{"compound": "monoclinic Cu2SnS3 (dicopper tin trisulfide)", "space_group": "Cc, No. 9", "system": "(010) slab, film 17.5 angstroms in thickness", "method": "PET-OMAD-S (machine-learned potential)", "surface energy [J/m2]": 0.44}